In experiments on WC (P-6m2), the longitudinal speed of sound is 6.89 km/s (ultrasonic), the transverse speed of sound is 4.18 km/s (ultrasonic) and the Debye temperature is 617 K (from elastic constants, per gram-atom of alloy). When hexagonal tungsten monocarbide (P-6m2) is calculated with vdW-DF-cx, the speed of sound for longitudinal waves is 7.11 km s⁻¹, the shear-wave speed is 4.31 km s⁻¹ and the ΘD is 648 K.

In the lab, HgCr2Se4 (Fd-3m) shows a Debye temperature of 540 K (spinel, high temperature range). When spinel mercury chromium selenide is calculated with RPBE, the speed of sound for longitudinal waves is 3.77 km s⁻¹, the shear-wave speed is 1.95 km s⁻¹ and the ΘD is 225 K.